Calculated properties

Compound; Symmetry; Case; Theory; Remark; Result
cobalt substituting for silicon at the Σ5 (210)[001] symmetric tilt grain boundary in fluorite NiSi2; -; solute on the Si site 0.2 Å away from the interface plane, boundary area of 1.30 nm² per solute atom; r2SCAN; not checked against measurements; energy of the segregated solute minus that of the solute on a substitutional site in bulk NiSi2 -0.45 eV
hydroxylated wurtzite ZnO(0001), with 5.6 bridging OH per nm²; -; "C atom (in CH3In; bonded to 3 H and In) of the adsorbed product of the step O-H* + O-InMe2* → (O)2InMe* + CH4 (earlier: InMe3 binds at O-H and loses Me as CH4), coverage 0.92 per nm²"; r²SCAN on r²SCAN+rVV10 geometries; "the slab has an unscreened polarization field; the product may have lower forms"; "net Bader charge of the carbon atom in the ground state -0.35 e; Q_Bader of C (final state, incl. core-hole charge) -1.20 e; number of electrons gained by the adsorbate on core-hole formation from Bader analysis, which overestimates the charge transfer 0.32"
SiCl4 on the PF3-modified CoSi2(111) slab (silicon termination, initial PF3 surface density 1.8 per nm²); -; supercell area of 1.12 nm²; rev-vdW-DF2; this method missed its lab check on clean surfaces; "ΔE_ads (negative for stable adsorption) -0.49 eV; ΔΔE_ads vs. clean surface (positive = weaker binding) -0.09 eV"
C interstitial near the polar-face interfaces of SiO2 on 4H-SiC, model 3; -; 1.9 Å deep on the 4H-SiC side of interface 1, Si-face 4H-SiC(0001)/SiO2, 1 C + 2 Si bonds at q = +2, 4 Si bonds at q = -2; HSE06; "one site in one model; its depth differs with its charge; this method missed its lab check"; "vertical transition level for charge +2 to +1 above the VBM of 4H-SiC 1.13 eV; relaxation energy after the vertical transition from charge +2 to +1 0.51 eV; vertical transition level for charge +1 to +2 above the VBM of 4H-SiC 0.14 eV; relaxation energy after the vertical transition from charge +1 to +2 0.49 eV; configuration-coordinate difference ΔQ between the +2 and +1 charge states 1.0 amu^½ Å"
aqueous GeF3-NHGe(OH)3; -; before any attack on the bond shown by the dash; B3LYP-D4/C-PCM; -; internuclear distance of the scissile Ge–N bond to the leaving group 1.775 Å
orthorhombic PdSi; Pnma, no. 62; freestanding 0.61-nm-thick (001)-oriented thin film, [010] transport at 300 K, 8 atomic layers, two Si-terminated surfaces with an as-cut outer Si–Pd interlayer distance of 0.73 Å; PBEsol + non-self-consistent spin-orbit coupling on rescaled r²SCAN geometries; not checked against measurements; "ballistic-limit G/W 5.72 G₀/nm; ballistic conductance per unit cross-sectional area 0.726 ×10¹⁵ S/m²; ballistic G/A as a fraction of the bulk value 1.47; bulk-normalized conductivity (CRTA, same τ as bulk) 1.30"
(001)-oriented tetragonal PbZr0.5Ti0.5O3 film (P4mm) sandwiched between shorted oxygen-terminated IrO2(101) electrodes; -; 11 cation planes thick, ending in (Zr,Ti)O2, ordered alloy, rutile IrO2 strained to fit the film, abrupt single-domain model; TASK on r²SCAN+rVV10 geometries; "not checked against measurements; the electrode is strained by up to 5.9%; an electrode reconstructed"; out-of-plane electric field in the film (negative when opposite to the polarization) -6.2 MV/cm
monoclinic ZrO2; -; scandium–nitrogen defect pair (Sc_Zr–N_O), charge +1, spin 1/2, on the O site with 3 Zr at a mean 2.09 Å, about C1 symmetry, nucleus: Zr with 7 O at 2.04 to 2.29 Å, 3.11 Å from the atom with the most spin; PBEsol on HSE06 geometries; the isotropic part lacks core polarization; b(⁹¹Zr) (axial hf coupling, A∥ = a + 2b) -3.47 MHz
HCOOH* → HCOO* + H* on Rh(111) at a MeCp precoverage of 1.9 nm⁻²; -; supercell area of 1.57 nm²; rev-vdW-DF2; -; "breaking O-H bond distance at the TS 1.38 Å; transition-state imaginary-mode wavenumber with immobile slab atoms, sign dropped 928 cm⁻¹; Q_ads^TS (Bader, net) -0.38 e; zero-point vibrational energy correction to the forward reaction barrier -0.17 eV"
Zn_i point defect near the interface of a-HfO2 on a-InGaZn4O7; -; 3.9 Å into the amorphous InGaZn4O7 from interface 2, bonded to 4 O at charge +2; HISS; "one site in one model; shallow levels aren't counted; the defect moves or rebonds away from this site"; most stable charge state over the full E_F range of the a-InGaZn4O7 bandgap 2 e
amorphous oxide with a metal composition of In:Ga:Zn = 3:1:1; -; O atom (neighbours Zn at 2.01 Å (which has 4 O), In at 2.12 Å (5 O), In at 2.15 Å (5 O), In at 2.18 Å (5 O)), pristine structure from quench run 6, 1 eV line broadening, absolute energy scale set by the measured peak of ZnO; LAK with a full core hole on r²SCAN geometries; "such values missed their lab check; a learned potential made the glass"; "E_onset (O K-edge, σ = 0.25 Mb) 532.08 eV; O K-edge XAS centroid (528–548 eV) 538.39 eV; O K-edge XANES peak energy (peak 1 of 2) 534.1 eV; O K-edge absorption peak energy (2nd of 2 peaks) 538.6 eV"
amorphous oxide with a metal composition of In:Ga:Zn = 2:3:1; -; "O atom (bonded to 3 In and 1 Zn; 3.69 Å from the defect) at an O vacancy holding one H (charge -1; as H on metal; the missing O was bonded to 1 In, 1 Ga and 1 Zn; nearest metals In at 1.8 Å, Zn at 2.1 Å, Ga at 2.3 Å, In at 3.2 Å and In at 3.3 Å)"; LAK on r²SCAN geometries; "such values missed their lab check; a learned potential made the glass; it may ionize in a larger cell; metals trap two of the electrons, and in HSE06 such forms are almost never as stable as charge +1; includes a lasting rearrangement of the glass"; ¹⁷O quadrupolar coupling constant C_Q -3.52 MHz
MgO; Fm-3m; Ti on Mg's site next to interstitial H, charge 0, spin 1/2, about Cs symmetry, nucleus: Mg with 1 H at 1.84 Å and 6 O at 2.09 to 2.26 Å, 2.87 Å from the atom with the most spin, mean of 2 alike; r²SCAN on HSE06 geometries; -; "C_Q(²⁵Mg) -3.16 MHz; net spin within the atom's Voronoi cell 0.004 electrons"
CCHCHCC* → CHCHC* + C2* on Si/Ti-terminated Ti5Si3(0001); -; -; r²SCAN+rVV10//rev-vdW-DF2; "not checked against measurements; run without spin, with rev-vdW-DF2's change with spin added; the program warned about an electronic state; an adsorbed atom has sunk below the surface"; ΔE of reaction with adsorbates at infinite separation -2.46 eV
one Si atom on free-standing monolayer 1H-WSe2 with two Se vacancies, one in each face and as close as they can be; -; -; r²SCAN+rVV10; "r2SCAN+rVV10 missed the one such barrier measured; bonds of the sheet break open"; "energy of the membrane-crossing transition state relative to the separated atom and sheet -2.44 eV; penetration TS energy referenced to an adatom on the defect-free sheet -1.23 eV"
orthorhombic antipolar HfO2 (space group No. 61, Pbca) containing silicon on 3.12% and tin on 3.12% of its cation sites; -; fully relaxed Hf30SiSnO64 supercell, one special quasi-random structure; r²SCAN+rVV10; -; V per cation 32.68 Å^3
bare TiN(100); -; "Cl atom (bonded to W, and to Ti of the surface; one of 4 alike) of intact adsorbed WCl5, coverage 0.86 per nm²"; r²SCAN ΔSCF on r²SCAN+rVV10 geometries; its lab check passed, but had no case like this; BE(Cl 2p3/2) relative to the Fermi edge with single-line experimental calibration 199.19 eV
SiCl3 on nickel-terminated δ-Ni2Si(100) (axes b < a < c) with a pre-existing silicon coverage of 15.3 atoms per nm²; -; supercell area of 1.05 nm²; rev-vdW-DF2; this method missed its lab check on clean surfaces; "energy of formation from HCl(g), SiH4(g) and H2(g) -3.23 eV; ΔΔE_ads vs. clean surface (positive = weaker binding) 0.73 eV"
tetragonal Al2Cu; I4/mcm, no. 140; vanadium incorporated on the aluminum sublattice, chemical-potential range limited by precipitation of the pure elements or by vacancies forming spontaneously, without other compounds as competing phases; r2SCAN; not checked against measurements; "solution energy of V under Cu-rich conditions, relative to bulk V 0.04 eV; solution energy of V under Al-rich conditions, relative to bulk V 0.28 eV"
TaN(001)/a-HfO2/TaN(001) stack with 4.8 extra O atoms per nm²; -; "Ta atom (bonded to 5 N at 2.21 to 2.26 Å and 1 Ta at 2.87 Å; 3.0 Å from the defect's centre; 2.1 Å into the electrode from the electrode's outer plane) at O on N's site (0.9 Å outside the electrode's outer plane) in a stack"; LAK ΔSCF on r²SCAN geometries; "atoms' shifts narrowly missed their lab check; one small model of the interface; the stack has a lower, rebuilt form"; Ta 4f CLS vs. the same atom with the defect absent -0.22 eV
amorphous In2O3; -; "O atom (of a hydroxyl; neighbours In at 2.27 Å (which has 5 O), In at 2.30 Å (4 O), In at 2.31 Å (5 O); H at 0.985 Å; 0.99 Å from the defect) at an O vacancy holding two H (charge +2; as one H on metal and a hydroxyl; the missing O was bonded to 3 In; nearest metals In at 2.2 Å, In at 2.3 Å, In at 2.4 Å, In at 3.2 Å and In at 3.2 Å)"; LAK on r²SCAN geometries; "such values missed their lab check; a learned potential made the glass"; "¹⁷O quadrupolar coupling constant C_Q -5.47 MHz; electric field gradient asymmetry parameter 0.23"
bare amorphous Al2O3; -; "Cl atom (in BCl2; bonded to B) of reacted BCl3 (split into BCl2 (on Al and O) and Cl (on Al)), coverage 0.90 per nm²"; PBEsol ΔSCF on r²SCAN+rVV10 geometries; "its lab check passed, but had no case like this; one small patch, and a learned potential made the glass; other products may be lower"; Cl 2p3/2 BE (vs. E_vac of the adsorbate-free surface, one-point calibration to experiment) 205.19 eV
NaCl-type AlN with zinc substituting for 4.17% of the cations and oxygen for 4.17% of the anions; -; fully relaxed Al46Zn2N46O2 supercell, one special quasi-random structure; HSE06 on r²SCAN+rVV10 geometries; this method missed its lab check; computed energy band gap (counting any defect levels) 5.9 eV
periodic anatase TiO2/SnO2 (100) heterostructure; -; 3 and 1 cation planes in turn, stress-free, space group Pmma, the ideal anatase cell's axes; r²SCAN+rVV10; this method missed its lab check; "soft-mode frequency (E ∥ a) 135 cm⁻¹; soft phonon frequency for polarization along b 47 cm⁻¹; soft-mode frequency (E ∥ c) 314 cm⁻¹; fractional soft-mode contribution to ε_ion along a 0.52; b-axis soft-mode contribution normalized to the b-axis ionic dielectric constant 0.16; ratio of the soft-mode dielectric strength to the ionic permittivity along c 0.53"